At the HSE06 + one-dimensional multiphonon theory level, a rhenium interstitial defect in Si (spin-polarized, total moment 1 μB at charge state 0 and 2 μB at charge state -1) (remark: the spin is unsure; such values missed their lab check badly, and real capture can be far faster) shows a direct multiphonon capture cross-section at 300 K (electron capture at charge 0) of 6.3e-16 cm², a direct multiphonon capture cross-section at 150 K (electron capture at charge 0) of 7.9e-16 cm², a direct multiphonon capture cross-section at 450 K (electron capture at charge 0) of 5.4e-16 cm², a direct multiphonon capture coefficient at 300 K (electron capture at charge 0) of 1.3e-08 cm³/s and an activation energy of the capture cross-section near 300 K (electron capture at charge 0) of -0.01 eV.
According to rev-vdW-DF2, Ru(cyclo[C(C(CH3)2)CHCHC(CH3)CHCH])(tmm) adsorbed on Ru(0001) (tmm: trimethylenemethane) has a shortest bond from adsorbate Ru to surface Ru of 2.35 Å, a shortest bond from adsorbate C to surface Ru of 2.17 Å, a longest Ru-C bond length within the adsorbate of 2.25 Å, a Ru-H bond length within the adsorbate of 1.88 Å, a C-H bond length within the adsorbate of 1.17 Å and a longest C-C bond length within the adsorbate of 1.53 Å.
According to r²SCAN ΔSCF on r²SCAN+rVV10 geometries, an N atom (in C2H6N; bonded to 2 C, and to Ga of the surface) of reacted ZrCp(NMe2)3 (split into C9H17N2Zr (on O and Zn) and C2H6N (on Ga)) on bare amorphous InGaZnO4 (coverage 0.86 per nm²) (remark: its lab check passed, but had no case like this; one small patch, and a learned potential made the glass; other products may be lower) has a core-level N 1s binding energy (from the vacuum level of the adsorbate-free surface, calibrated to one measured line) of 403.80 eV.
According to r²SCAN+rVV10, the reaction MoO2Cl2 → MoOCl2* + O* at a full inhibitor layer of ethanol (bound by EtOH → C2H5O* + ½ H2; 5.9 per nm²) on bare molybdenum(110) (1.54 nm² periodic slab model) (remark: not checked against measurements; the inhibitors move aside, over an unknown barrier) has a reaction energy (from the separated reactants to the adsorbed products) of -4.29 eV.